Zr$_{3}$Ge [Cmcm]
functional: DFT (PBEsol)
E$_{f}$: -0.54 eV atom⁻¹

Cs$_{2}$Sn$_{2}$O$_{3}$ [Pm$\bar{3}$m], NSP calculation
functional: r²SCAN+rVV10
E$_{f}$: -1.60 eV atom⁻¹

LiIrSb [P4/nmm]
functional: r2SCAN meta-GGA
ρ: 9.66 g/cc
formation energy ΔE$_{cp}$ relative to the most competing phases: -1 meV per atom
energy of cohesion: 4.21 eV atom⁻¹
electronic DOS g(E$_{F}$): 0.46 per eV per atom

CsLiBr$_{2}$ [P4/nmm]
functional: PBEsol, at 300 K with vibrations
V(300 K) from PBEsol including phonons: 33.55 Å³ per atom

LiCa$_{2}$ScSe$_{4}$ [Cmmm]
functional: r²SCAN+rVV10
lowest optical phonon frequency: 76 1/cm
maximum phonon frequency ω$_{max}$ at Γ (with NAC): 296 1/cm
vibrational frequency of lithium moving in phase with its own copies: 144 1/cm

Ba$_{2}$AuO$_{3}$ [C2/m]
functional: HSE06 hybrid DFT
theoretical E$_{g}$: 2.62 eV

Li4Si2H [Cmmm]
functional: r2SCAN meta-GGA
E$_{f}$: -0.31 eV atom⁻¹

Rb$_{3}$TaO$_{4}$ [Cm]
functional: r²SCAN, of the electrons alone, at long wavelengths
birefringence δ: 0.010
refraction index: 1.603

K$_{2}$TeI$_{2}$Cl$_{4}$ [Pnnm]
functional: r²SCAN+rVV10
E$_{f}$: -1.21 eV atom⁻¹

LiCaCo$_{4}$Si$_{4}$ [P4/mmm]
functional: r2SCAN meta-GGA
ρ: 4.65 g/cc
formation energy ΔE$_{cp}$ relative to the most competing phases: 90 meV per atom
energy of cohesion: 4.52 eV atom⁻¹
electronic DOS g(E$_{F}$): 0.42 per eV per atom

ReAlSi [I4mm]
functional: r²SCAN, quasi-harmonic to first order
direction-averaged linear expansion coefficient α$_{L}$(300 K) computed with the r2SCAN functional: 6.4 ×10⁻⁶ K⁻¹
average linear thermal expansion coefficient from 300 to 1000 K calculated with r2SCAN: 7.1 ×10⁻⁶ K⁻¹
mode-averaged Grüneisen parameter at 300 K calculated with the r²SCAN functional: 1.62
r2SCAN thermal pressure coefficient at 300 K: 4.20 MPa/K

ZrReRuAl [F$\bar{4}$3m]
functional: r²SCAN+rVV10
theoretical E$_{g}$: 0.00 eV

Li$_{4}$SrP$_{2}$ [R$\bar{3}$m]
functional: r²SCAN+rVV10
theoretical Kane parameter E$_{p}$ for the transition across the lowest direct bandgap: 0.37 eV

RbBO2 [Fd-3m]
functional: r2SCAN meta-GGA
static relative permittivity: 14.8

YF$_{3}$ (yttrium fluoride) [Cmcm]
functional: r2SCAN meta-GGA
ρ: 5.24 g/cc
formation energy ΔE$_{cp}$ relative to the most competing phases: 67 meV per atom
energy of cohesion: 6.11 eV atom⁻¹
measured: YF3 (Pnma): density = 5.07 g/cm³, cohesive energy = 6.14 eV per atom (heats of formation)

Ca$_{2}$Ga$_{2}$As [P$\bar{3}$m1]
functional: r2SCAN meta-GGA
E$_{f}$: -0.87 eV atom⁻¹

InNbS$_{2}$ [P$\bar{6}$m2]
functional: DFT (PBEsol)
lowest principal resistivity ρ$_{min}$ at 300 K (phonon scattering only): 51.05 μΩ-cm
resistivity anisotropy ρ$_{max}$/ρ$_{min}$: 1.14
Ziman resistivity ρ$_{e}$-ph at T = 77 K: 10.62 μΩ-cm
phonon-limited temperature coefficient of resistivity α (300 K): 0.36 % per K
Drude scattering time τ at 300 K: 10.4 fs
ħω_p (PBEsol): 2.90 eV

Ba$_{9}$H$_{4}$F$_{14}$ [I4mm]
functional: HSE06 hybrid DFT
theoretical smallest valence-to-conduction band separation at the same k-point: 4.98 eV

Ba3Pd [P-3m1]
functional: isotropic Eliashberg theory in PBEsol
superconducting T$_{c}$ within the isotropic approximation to Eliashberg theory: 0.0 K

Sr2Hg [P4/mmm]
functional: r2SCAN meta-GGA
magnetic moment: 0.00 Bohr magnetons per atom

CaHgO2 [R-3m]
functional: r²SCANh
theoretical E$_{g}$: 3.70 eV

PdCuH [P4/mmm]
functional: linear response in PBEsol
electron-phonon coupling parameter λ$_{el}$-ph: 0.29

BaMg2S3 [Cc]
functional: r2SCAN meta-GGA
E$_{f}$: -1.83 eV atom⁻¹

NiAs-type scandium monotelluride, ion: Sc, by: vacancy, directions: 1
functional: a learned potential (on structures that it relaxed and DFT didn't)
activation energy for Sc vacancy hopping (machine-learned force field): 1.59 eV